Task: estimate the HSE06 on r²SCAN geometries result for an In atom (bonded to 5 O and 1 H; to 5 O without the defect; 2.11 Å from the defect) at interstitial H (charge -1; as H on metal; nearest metals Zn at 1.6 Å, In at 2.1 Å, Ga at 2.7 Å, In at 2.8 Å and In at 3.3 Å) in amorphous oxide with a metal composition of In:Ga:Zn = 2:2:1 (remark: such values missed their lab check, which had only other elements; a learned potential made the glass; usually not the lowest form at this charge; includes a lasting rearrangement of the glass).
Answer: quadrupole coupling C_Q of ¹¹⁵In -186 MHz

Q: What does r²SCAN+rVV10 give for a slab model of the tetragonal HfO₂ (112) surface (P42/nmc, free-standing, 8 cation layers) ((a, b, c) = (3.6, 3.6, 5.2) Å for indexing, 2:1 F-for-O exchange on both faces, 2 O replaced per face per 36 Å² cell) (remark: not checked against measurements; it may have no barrier to the lower form; only metastable)?
A: The mean bond length of F bound to 1 cation (at the face with the lower vacuum level) is 1.89 Å, the mean Bader charge of F bound to 1 cation (at the face with the lower vacuum level) is -0.67 e, the mean bond length of F bound to 2 cations (at the face with the lower vacuum level) is 2.14 Å, the mean Bader charge of F bound to 2 cations (at the face with the lower vacuum level) is -0.75 e, the mean bond length of O bound to 3 cations (at the face with the lower vacuum level) is 2.05 Å and the mean Bader charge of O bound to 3 cations (at the face with the lower vacuum level) is -1.29 e.